DFT results

Formula	System	Functional	Remark	Energy of the most strongly bound state found (relative to the separated reactants) [eV]	Reaction energy (from the most strongly bound state found to the separated products) [eV]
a-Al2O3 with an areal fluorine density of 7.2×10¹⁴ cm⁻²	ligand transfer F* + B(CH3)3 → CH3* + BF(CH3)2, which hands CH3 to a top Al atom (originally bonded to 2 O and 2 F), 1.11 nm² cell	ωB97M-V//r²SCAN+rVV10	not checked against measurements; one patch of a glass that a learned potential made; the surface is metastable, as it has a lower form	-0.69	0.90